{"compound": "β-MoGe2", "system": "lead substitutional on molybdenum, site fraction 1/9", "method": "r²SCAN", "N(E) within ~0.4 eV of E_F [states/eV per atom]": 0.300}
{"compound": "monoclinic SrCaMg5Ag", "space_group": "Pm, #6", "method": "LAK", "remark": "doubtful: it includes the strain energy of another functional's geometry", "E_f [eV/atom]": -0.05}
{"compound": "tetragonal NbRu2Al", "space_group": "P4/mmm, #123", "system": "(110)-oriented surface, 6.5 Å slab", "method": "r²SCAN", "work function Φ [eV]": 4.66}
{"compound": "tetragonal CsRbBr2F2", "space_group": "I4mm, #107", "system": "(100)-oriented surface, 6.2 Å slab", "method": "r²SCAN", "surface energy [J/m^2]": 0.31}
{"compound": "tetragonal Co6LiZnGa4", "space_group": "I4/mmm, #139", "method": "r²SCAN", "transverse acoustic velocity v_T in polycrystalline form [km s⁻¹]": 3.378, "Debye temperature from elastic constants [K]": 498.0}
{"compound": "orthorhombic MnFe5Al6", "space_group": "Cmmm, #65", "method": "GGA-PBEsol", "longitudinal sound speed in the polycrystalline material [km s⁻¹]": 7.315, "transverse acoustic velocity v_T in polycrystalline form [km s⁻¹]": 4.103, "Debye temperature from elastic constants [K]": 599.0}
{"compound": "wurtzite-stannite MgCu2SiSe4", "system": "tungsten substitutional on silicon, 25% W-doped", "method": "mBEEF", "calculated max. energy gap near E_F [eV]": 0.876, "calculated HOMO-LUMO gap [eV]": 0.876}
{"compound": "NbW4AlN6", "space_group": "P3m1", "system": "Mo substituting for W (site 4 of 4), 25% Mo", "method": "GGA-PBEsol", "N(E) within ~0.4 eV of E_F [states/eV per atom]": 0.594}
{"compound": "B2 PdIn", "system": "iron substitutional on palladium, site fraction 1/16", "method": "r²SCAN", "N(E) within ~0.4 eV of E_F [states/eV per atom]": 0.332, "spin polarization ratio near the Fermi energy [%]": -4.57, "largest atomic spin magnetic moment [Bohr magnetons]": 2.622}
{"compound": "trigonal Cs3F2Cl", "space_group": "P-3m1, #164", "system": "(10-10)-oriented surface, 3.8 Å slab", "method": "GGA-PBEsol", "VBM depth below vacuum [eV]": 4.90}
{"compound": "rhombohedral Sc4Ag2InAl", "space_group": "R-3m, #166", "system": "neutral silver-on-scandium antisite (next to 4 Ag, 3 Al, 1 In and 6 Sc), 32-atom simulation cell, with respect to the elemental phases", "method": "HSE06", "remark": "doubtful: it includes the strain energy of another functional's geometry", "energy of formation [eV]": 1.01}
{"compound": "hexagonal Ta2CN", "space_group": "P-6m2, #187", "system": "(11-20)-oriented surface, 5.9 Å slab", "method": "HSE06", "remark": "doubtful: it includes the strain energy of another functional's geometry", "surface energy [J/m^2]": 3.02}
{"compound": "Ga5P2As2Sb", "space_group": "C2", "system": "(100) surface, 13.4 Å film", "method": "r²SCAN", "VBM depth below vacuum [eV]": 4.91}
{"compound": "monoclinic PtPdSe4", "space_group": "C2/m, #12", "system": "ultrathin sheet, 2-layer slab", "method": "rVV10", "N(E) within ~0.2 eV of E_F [states/eV per atom]": 0.324}
{"compound": "orthorhombic Sr5Pb3F", "space_group": "Fmmm, #69", "system": "antimony substitutional on lead (9-fold site), site fraction 1/12", "method": "GGA-PBEsol", "N(E) within ~0.4 eV of E_F [states/eV per atom]": 0.531}
{"compound": "LiNbO3-type ZnSnO3", "system": "bromine substitutional on oxygen, site fraction 1/24", "experimental value": "undoped ZnSnO3 (R3c): band gap 3.4 eV", "method": "HSE06", "calculated max. energy gap near E_F [eV]": 2.419, "calculated HOMO-LUMO gap [eV]": 0.000}
{"compound": "tetragonal RuPtNi3Al5", "space_group": "P4mm, #99", "system": "zinc substitutional on aluminum (site 2 of 5), site fraction 1/20", "method": "GGA-PBEsol", "N(E) within ~0.4 eV of E_F [states/eV per atom]": 0.427}
{"compound": "rhombohedral MgTi2C", "space_group": "R-3m, #166", "system": "(11-20)-oriented surface, 6.1 Å slab", "method": "PET-MAD-S 1.6 (machine-learned potential)", "surface energy [J/m^2]": 2.32}
{"compound": "Sn3As2S6", "space_group": "P-3", "method": "GGA-PBEsol", "arithmetic mean of the Voigt and Reuss shear moduli [GPa]": 11.80, "Young's modulus E in the Hill approximation [GPa]": 32.07, "C11 [GPa]": 50.72, "C12 [GPa]": 33.42, "C13 [GPa]": 27.83, "C33 [GPa]": 61.46}
{"compound": "monoclinic ZnMoO4", "system": "(001)-oriented surface, 4.9 Å slab", "method": "HSE06", "mean nearest-neighbour (NN) spacing [Å]": 1.777, "distance between the top and bottom atomic planes of the slab [Å]": 4.145, "shortest nearest-neighbor distance [Å]": 1.750}
{"compound": "monoclinic KEuPdO3", "space_group": "C2/m, #12", "system": "(100)-oriented surface, 18.9 Å slab", "method": "SevenNet-0 (machine-learned potential)", "surface energy [J/m^2]": 0.49}
{"compound": "tetragonal MoOCl4", "space_group": "I4, #79", "system": "nitrogen substitutional on oxygen, site fraction 1/4", "method": "DD-r²SCANH", "remark": "doubtful: the cell's symmetry or starting geometry may have kept it from a lower structure", "calculated HOMO-LUMO gap [eV]": 0.000}
{"compound": "NbAu2Ag", "space_group": "P4/mmm", "system": "(110) surface, 4.1 Å film", "method": "PBEsol+DMFT", "maximum dynamically screened moment of a d shell in the paramagnetic state [Bohr magnetons]": 0.324, "max. d-shell μ_inst [Bohr magnetons]": 1.812, "quasi-particle mass in units of the bare band mass": 1.190}
{"compound": "PtNiF2", "space_group": "R-3m", "method": "r²SCAN", "mean atomic volume [Å^3/atom]": 15.1}